| compound | symmetry | system | functional | remark | result |
|---|---|---|---|---|---|
| LaCoGe2 | Cmcm | (001) surface, 10.5 Å film | r2SCAN meta-GGA | - | mean nearest-neighbour distance 2.579 Å; slab thickness d between the centres of the outermost atoms 8.729 Å; min. internuclear distance 2.331 Å |
| Ga₃Rh₄Sc | R3̄m | (101̄0) facet, 6.2 Å thick layer | r2SCAN meta-GGA | - | mean nearest-neighbour distance 2.520 Å; slab thickness d between the centres of the outermost atoms 5.195 Å; min. internuclear distance 2.375 Å |
| NiNb₂ | I4/mcm | (100) facet, 9.2 Å thick layer | r2SCAN meta-GGA | - | mean nearest-neighbour distance 2.533 Å; slab thickness d between the centres of the outermost atoms 7.612 Å; min. internuclear distance 2.428 Å |
| RhIr₂Cr | Ama2 | (100) facet, 8.5 Å thick layer | r2SCAN meta-GGA | - | mean nearest-neighbour distance 2.621 Å; slab thickness d between the centres of the outermost atoms 6.470 Å; min. internuclear distance 2.594 Å |
| Pd5Au2Sb | I4/mmm | (100) surface, 6.1 Å film | r2SCAN meta-GGA | - | mean nearest-neighbour distance 2.727 Å; slab thickness d between the centres of the outermost atoms 4.226 Å; min. internuclear distance 2.684 Å |
| GaPtSi | P4/nmm | (101) facet, 10.1 Å thick layer | r2SCAN meta-GGA | - | mean nearest-neighbour distance 2.478 Å; slab thickness d between the centres of the outermost atoms 8.345 Å; min. internuclear distance 2.418 Å |
| Cu₂MgSiSe₄ | I4̄2m | (100) facet, 5.7 Å thick layer | r2SCAN meta-GGA | - | mean nearest-neighbour distance 2.328 Å; slab thickness d between the centres of the outermost atoms 5.312 Å; min. internuclear distance 2.288 Å |
| Al₃Pt₂Sr₂ | C2/m | (001) facet, 12.9 Å thick layer | r2SCAN meta-GGA | - | mean nearest-neighbour distance 2.689 Å; slab thickness d between the centres of the outermost atoms 11.46 Å; min. internuclear distance 2.484 Å |
| LaIr | P63/mmc | (10-10) surface, 15.4 Å film | r2SCAN meta-GGA | - | mean nearest-neighbour distance 2.859 Å; slab thickness d between the centres of the outermost atoms 13.76 Å; min. internuclear distance 2.733 Å |
| MoRuGe | P-6m2 | (11-20) surface, 10.5 Å film | r2SCAN meta-GGA | - | mean nearest-neighbour distance 2.525 Å; slab thickness d between the centres of the outermost atoms 8.961 Å; min. internuclear distance 2.412 Å |
| MoP | - | (110) film, about 8 Å thick, with As for the outermost P | DFT (PBEsol) | - | mean nearest-neighbour distance 2.370 Å; thickness between the outermost atoms 7.196 Å; distance from a substituent to the closest unsubstituted atom of the slab 2.503 Å |
| AlSiP₃ | Pnma | (001) facet, 6.1 Å thick layer | HSE06 hybrid DFT | - | mean nearest-neighbour distance 2.263 Å; slab thickness d between the centres of the outermost atoms 4.858 Å; min. internuclear distance 2.185 Å |
| Pb₇S₂Se₂Te₃ | P1̄ | (100) facet, 8.9 Å thick layer | HSE06 hybrid DFT | - | mean nearest-neighbour distance 2.912 Å; slab thickness d between the centres of the outermost atoms 7.839 Å; min. internuclear distance 2.751 Å |
| AlAg₂ | C2/c | (001) facet, 6.9 Å thick layer | r2SCAN meta-GGA | - | mean nearest-neighbour distance 2.798 Å; slab thickness d between the centres of the outermost atoms 4.890 Å; min. internuclear distance 2.787 Å |
| Cu₂RuHf₃ | P4/mmm | (101) facet, 9.1 Å thick layer | r2SCAN meta-GGA | - | mean nearest-neighbour distance 2.683 Å; slab thickness d between the centres of the outermost atoms 8.001 Å; min. internuclear distance 2.568 Å |
| Al₂Mo₄WTa | R3̄m | (112̄0) facet, 8.9 Å thick layer | r2SCAN meta-GGA | - | mean nearest-neighbour distance 2.660 Å; slab thickness d between the centres of the outermost atoms 6.919 Å; min. internuclear distance 2.574 Å |
| W5Mo | C2/m | (100) surface, 14.2 Å film | r2SCAN meta-GGA | - | mean nearest-neighbour distance 2.684 Å; slab thickness d between the centres of the outermost atoms 12.39 Å; min. internuclear distance 2.594 Å |
| PtSn₂Se₆ | C2/m | 2D form, 2-layer slab | r2SCAN+rVV10 | - | mean nearest-neighbour distance 2.595 Å; thickness between the outermost atoms 9.265 Å; mean layer spacing 6.037 Å |
| ZrAsS | Immm | (100) facet, 5.4 Å thick layer | r2SCAN meta-GGA | - | mean nearest-neighbour distance 2.506 Å; slab thickness d between the centres of the outermost atoms 4.366 Å; min. internuclear distance 2.415 Å |
| SnNaF₂Br | P2₁/m | (010) facet, 4.0 Å thick layer | DFT (PBEsol) | - | mean nearest-neighbour distance 2.250 Å; slab thickness d between the centres of the outermost atoms 2.486 Å; min. internuclear distance 2.072 Å |
| NiCo₂La₆ | P3̄1m | (112̄0) facet, 10.3 Å thick layer | DFT (PBEsol) | - | mean nearest-neighbour distance 2.625 Å; slab thickness d between the centres of the outermost atoms 8.747 Å; min. internuclear distance 2.450 Å |
| FeBa₃Sb₂O₆ | P3̄m1 | (101̄0) facet, 5.0 Å thick layer | r2SCAN meta-GGA | not the ground state | mean nearest-neighbour distance 2.131 Å; slab thickness d between the centres of the outermost atoms 4.053 Å; min. internuclear distance 1.859 Å |
| Ta5Nb2Ni6 | R-3m | (10-11) surface, 8.3 Å film | r2SCAN meta-GGA | - | mean nearest-neighbour distance 2.511 Å; slab thickness d between the centres of the outermost atoms 7.576 Å; min. internuclear distance 2.341 Å |
| RhCu5 | C2/m | (010) surface, 5.4 Å film | r2SCAN meta-GGA | - | mean nearest-neighbour distance 2.498 Å; slab thickness d between the centres of the outermost atoms 3.801 Å; min. internuclear distance 2.481 Å |
| GaIn₄P₄As | Imm2 | (010) facet, 8.2 Å thick layer | DFT (PBEsol) | - | mean nearest-neighbour distance 2.483 Å; slab thickness d between the centres of the outermost atoms 6.876 Å; min. internuclear distance 2.335 Å |
| SnZnRh | F4̄3m | (110) facet, 6.4 Å thick layer | r2SCAN meta-GGA | - | mean nearest-neighbour distance 2.581 Å; slab thickness d between the centres of the outermost atoms 4.301 Å; min. internuclear distance 2.553 Å |
| MgB₂F₈ | C2/m | 2D form, 2-layer slab | r2SCAN+D3(BJ) | - | mean nearest-neighbour distance 1.442 Å; thickness between the outermost atoms 11.29 Å |
| Pd₂Pt₄Mg₂B | I4/mmm | (101) facet, 13.9 Å thick layer | r2SCAN meta-GGA | - | mean nearest-neighbour distance 2.238 Å; slab thickness d between the centres of the outermost atoms 11.81 Å; min. internuclear distance 2.049 Å |
| HgSnBi2 | R-3m | (11-20) surface, 6.6 Å film | r2SCAN meta-GGA | - | mean nearest-neighbour distance 2.992 Å; slab thickness d between the centres of the outermost atoms 5.042 Å; min. internuclear distance 2.900 Å |
| beta-tungsten monoboride | - | (100) facet, 6.3 Å thick layer | r2SCAN meta-GGA | - | mean nearest-neighbour distance 2.054 Å; slab thickness d between the centres of the outermost atoms 4.773 Å; min. internuclear distance 1.813 Å |
| Al₃ZnSr₂ | Cm | (010) facet, 7.0 Å thick layer | r2SCAN meta-GGA | - | mean nearest-neighbour distance 2.882 Å; slab thickness d between the centres of the outermost atoms 5.535 Å; min. internuclear distance 2.585 Å |
| CuBa₂O₃ | Immm | (100) facet, 9.4 Å thick layer | r2SCAN meta-GGA | - | mean nearest-neighbour distance 2.138 Å; slab thickness d between the centres of the outermost atoms 7.466 Å; min. internuclear distance 1.923 Å |